At the r2SCAN level, oxygen as an interstitial impurity at the asymmetric 35.4° Σ27 boundary (1 -4 1)∥(-11 -4 5) of bcc molybdenum (site ranked 46 of 87 by stability with a machine-learned interatomic potential (1 = most stable), 0.79 solute atoms/nm²) (remark: not checked against measurements; the solute changed the boundary's structure) shows a segregation energy from its most stable site in bulk Mo (negative if bound) of -1.68 eV.